compound & symmetry & case & method & remark & result \\
\hline
pristine Si(001)(2×1) & - & band of the bend of GeH bonded to three Si (2 modes per cell) at the reacting site after the step PH3(g) → PH2* + H* (at the two atoms of one dimer (bare Si and bare Ge)), 2.4 nm² surface cell & PBEsol & the product may have lower forms & intensity-weighted ⟨ν̃_harm⟩ 544 cm^-1 \\
acid ionization [HfCl3(OH)(H2O)2](aq) ⇌ H⁺(aq) + [HfCl3(OH)2(H2O)]⁻(aq) & - & - & r²SCAN-D4/SMD//B3LYP-D4 with 12 explicit outer waters & the same calculation in ωB97M-V/SMD missed its lab check; the method's mean absolute error on like measurements is 2.6 log units & acid dissociation constant (pKa) at 25 °C 2.4 \\
amorphous SiC:H with a hydrogen content of 42 at.% (simulation cell Si40C44H60) & - & one H2O molecule, one amorphous cell, at the diffusion path's bottleneck, nearest atom 1.4 Å from its center in the gas-free matrix, minimum penetrant–matrix distance H–H 1.45 Å & r²SCAN+rVV10 & not checked against measurements; the glass is a bond-switching model & activation energy for permeation, from the gas phase to the top of the easiest path through the glass 0.39 eV; E_a for diffusion (highest transition state on the easiest route through the glass vs. the most stable site) 0.83 eV; zero-point energy correction to the permeation barrier 0.07 eV \\
gas-phase dissociation SiMe3(SH) → SiMe2(SH) + CH3 & - & - & B2GP-PLYP-D3(BJ)//ωB97X-D3(BJ) & not checked against measurements & bond strength (BDE, 0 K) 3.78 eV \\
oxygen vacancy in amorphous mixed Ga–Zn oxide, metal ratio Ga:Zn = 1:2 & - & structure 4, 156 atoms per cell, E_F = E_C, μ = ½E(O2) & HSE06 (relaxed in HSE06) & a learned potential made the glass; not checked against measurements & E_form,min + E_mig (long-range), charge +2 4.85 eV \\
the reaction Al(CH3)3Cl* → Al(CH3)2Cl* + CH3* on Cu(111) & - & - & RPBE//rev-vdW-DF2 & this method puts whole depositions too far uphill & reaction energy for separately adsorbed reactants and products -0.09 eV \\
aqueous half-reaction [Ru(NH3)2(H2O)4]³⁺ + e⁻ ⇌ [Ru(NH3)2(H2O)4]²⁺ & - & - & PBE0-D3(BJ)/SMD//B3LYP-D4 with no outer waters and a literature proton hydration energy & the same calculation in ωB97M-V/SMD missed its lab check; the method's mean absolute error on like measurements is 0.38 V & standard reduction potential vs. SHE 0.50 V \\
Pt5AgSi (platinum silver silicide) & P4/mmm, No. 123 & - & r2SCAN & not checked against measurements & a-axis Drude plasma energy squared 37.3 eV²; square of the intraband plasma energy along the c axis 34.6 eV² \\
OH-terminated α-cristobalite SiO2(101), 4.9 single SiOH/nm² & - & reaction Ge-O-H* + HfCl4 → Ge-O-HfCl3* + HCl (next cycle's ligand exchange; following O-H* + GeCl4 → O-GeCl3* + HCl and then O-GeCl3* + H2O → O-GeCl2(OH)* + HCl and then O-GeCl2(OH)* + H2O → O-GeCl(OH)2* + HCl and then O-GeCl(OH)2* + H2O → O-Ge(OH)3* + HCl; the grafted Ge is bonded to one O of the surface), 1.63 nm² supercell & transition-state theory on HSE06-D3(BJ)//r²SCAN+rVV10 & r2SCAN+rVV10 missed its lab check on barriers; the products lie above the transition state & log10(k/s⁻¹) from the adsorbed state at 100 °C 1.9; log10(k/s⁻¹) from the adsorbed state at 200 °C 4.3; log10(k/s⁻¹) from the adsorbed state at 300 °C 5.9; log10(k/s⁻¹) from the adsorbed state at 400 °C 7.0 \\
4H-silicon carbide & P63mc, No. 186 & Be on the C site (Be_C), C site with quasi-cubic stacking, spin magnetic moments of 0 μB in the +2 charge state and 1 μB in the +1 charge state, with the +1 state in a metastable atomic configuration & DD-r²SCAN & it has rearranged away from the named sites; one charge is never the lowest (negative U) & (+/2+) charge transition level above the VBM 1.52 eV; (+/2+) charge transition level below the CBM 1.98 eV \\
the aqueous cleavage of the Si-O bond of SiF3-OSi(OSiH3)3 (a cluster model of SiO2) by water & - & 3 further explicit waters, in pure water, associative path & ωB97M-V/C-PCM//B3LYP-D4 & this method missed its lab check & ΔG‡ at 25 °C (maximum rise in G from the reactants or any prior minimum) 42.8 kJ/mol; log₁₀(k_TST/s⁻¹) per bond (pure H₂O, 25 °C) 5.3 \\
CH3C(O)O* dissociation to CH2C(O)O* + H* at the (321) surface of molybdenum & - & - & RPBE//rev-vdW-DF2 & - & intrinsic activation energy of the surface step, from the adsorbed reactant 1.50 eV \\
rock-salt zirconium monophosphide & - & - & r²SCAN + spin-orbit coupling & not checked against measurements & EPC constant λ 0.783; electron–phonon transport coupling parameter 1.18; Allen-Dynes logarithmic average phonon frequency 16.1 meV \\
YNi2P2 (yttrium nickel phosphide) & I4/mmm, No. 139 & r2SCAN-relaxed structure & LAK + Boltzmann transport with a constant mean free path & the same calculation in r2SCAN missed its lab check & low-field ordinary Hall constant at 295 K for a field applied along the a direction (positive if hole-like) 2.70 ×10⁻¹⁰ m³/C; low-field ordinary R_H (295 K, H ∥ c) 3.33 ×10⁻¹⁰ m³/C; direction-averaged ordinary low-field Hall coefficient R_H at 295 K (negative for electrons) 2.91 ×10⁻¹⁰ m³/C \\
aluminum nitride & - & Au interstitial (Au_i) & HSE06 & a lower state may be missing; spin-orbit coupling matters here, and is left out; less sure for a partly filled d or f shell; a charge may not be stable; the host's gap may be too narrow; this method missed its lab check & (+/2+) charge transition level above the VBM 0.18 eV; (+/2+) charge transition level below the CBM 5.41 eV \\
bare Ru(0001) & - & reaction HfCp(NMe2)3 → Hf(C5H5)(NMe2)2* + NMe2* (HfCp(NMe2)3 = (cyclopentadienyl)tris(dimethylamido)hafnium) at a full inhibitor layer of butylphosphonic acid (bound by BuPO3H2 → PC4H10O3* + ½ H2; 5.7 per nm²), less one molecule per cell,, 1.57 nm² cell, gas at 10 Pa & transition-state theory on r²SCAN+rVV10 & not checked against measurements; a surface atom is drawn up, over an unknown barrier; from a constrained structure, not a true saddle; its electronic state is in doubt; the reference layer relaxed to a lower form; with estimated vibrations & log10(A / s⁻¹) for the reaction from the adsorbed state at 250 °C 8.4; decadic logarithm of the rate coefficient in s⁻¹ for reaction out of the adsorbed state at 250 °C -63.5 \\